Calculated properties

[r2SCAN+rVV10] Sr2IrAl (R3m): highest plasma frequency of any direction = 3.59 eV
[r2SCAN+rVV10] ThSn2N (Cmcm): highest plasma frequency of any direction = 6.20 eV, difference between the highest and the lowest plasma frequency = 4.86 eV
[r2SCAN+rVV10] Th2SnN2 (I4/mmm, tetragonal): highest plasma frequency of any direction = 4.93 eV, difference between the highest and the lowest plasma frequency = 3.24 eV